DFT results

We ran r2SCAN meta-GGA on a neutral Ca interstitial in Ca3Mg8La (No. 160) (48-atom cell, from the pure elements) (remark: doubtful) and found that its formation enthalpy is 2.38 eV.

We ran AM05 on a neutral O vacancy in Sc2NO (R-3m) (28-atom cell, from the pure elements) (remark: doubtful: it includes the strain energy of another functional's geometry) and found that its formation enthalpy is 6.33 eV.

We ran r2SCAN meta-GGA on LuNbO4(001) (No. 12) (13.5 Å film) and found that its ionization energy is 7.69 eV.

When neutral antisite Ti on the Al sublattice (site 3 of 3) in TiCo3Al2 (No. 65) (36-atom cell, from the pure elements) is calculated with r2SCAN meta-GGA (remark: doubtful: it includes the strain energy of another functional's geometry), the formation enthalpy is 0.28 eV.